Compound & System & Theory & Remark & Isotropic hyperfine coupling constant a$_{iso}$ for ¹¹⁵In [MHz] & ¹¹⁵In anisotropic HF coupling A$_{aniso}$ (A∥ = A$_{iso}$ + 2A_aniso) [MHz] \\
\hline
bixbyite indium sesquioxide & defect pair of substitutional Mo on the In site and a native O interstitial, charge 0, spin 1/2, on the In site with 6 O at a mean 2.19 Å, about C1 symmetry, nucleus: In with 7 O at 2.14 to 2.30 Å, 3.52 Å from the atom with the most spin & PBEsol on HSE06 geometries & the isotropic part lacks core polarization & 223 & 1.33 \\